DFT results

SrZrAs in I4/mmm / r2SCAN+rVV10 / formation energy -0.97 eV/atom
LaCoC2 in Cc / r²SCAN / formation energy -0.31 eV/atom
CsSb2Br7 in I4/mmm / r2SCAN+rVV10 / formation energy -0.93 eV/atom
Li2Si3O7 in Cmc21 / r2SCAN+rVV10 / formation energy -2.89 eV/atom